MgPdBi2 (space group P3m1) | r2SCAN+rVV10 | volumetric mass density: 8.98 g/cm³ | formation energy with respect to competing phases: 38 meV/atom | cohesive energy Ec: 3.17 eV atom⁻¹ | DOS(EF): 0.38 per eV per atom
Ca₂IrO₄ (space group Pbam) | r2SCAN | volumetric mass density: 6.43 g/cm³ | cohesive energy Ec: 5.50 eV atom⁻¹
K₁₈SbP₅ (space group P6̄m2) | r2SCAN+rVV10 | volumetric mass density: 1.91 g/cm³ | formation energy with respect to competing phases: 8 meV/atom | cohesive energy Ec: 1.94 eV atom⁻¹
Be₃Bi₂P₄ (space group P2₁2₁2) | r2SCAN+rVV10 | volumetric mass density: 5.23 g/cm³ | formation energy with respect to competing phases: 97 meV/atom | cohesive energy Ec: 3.63 eV atom⁻¹ | DOS(EF): 0.07 per eV per atom
ScZrN (space group I4̄m2) | r2SCAN | volumetric mass density: 5.13 g/cm³ | formation energy with respect to competing phases: 87 meV/atom | cohesive energy Ec: 6.21 eV atom⁻¹ | DOS(EF): 0.70 per eV per atom
ZnTa₂N₄ (space group Fd3̄m) | r2SCAN | volumetric mass density: 9.66 g/cm³ | formation energy with respect to competing phases: 30 meV/atom | cohesive energy Ec: 6.21 eV atom⁻¹
ZnTi₄N₃ (space group P6₃/mmc) | r2SCAN | volumetric mass density: 5.53 g/cm³ | formation energy with respect to competing phases: 26 meV/atom | cohesive energy Ec: 5.87 eV atom⁻¹ | DOS(EF): 0.53 per eV per atom
AuHf₂O₅ (space group P2₁/c) | r2SCAN+U | volumetric mass density: 9.79 g/cm³